DFT results

At the SCAN level, Rh2 Ru1 in P-3m1 shows a density of states within about 0.2 eV of the Fermi level of 1.001 states/eV per atom and a mean Fermi velocity of 5.768 10⁵ m/s.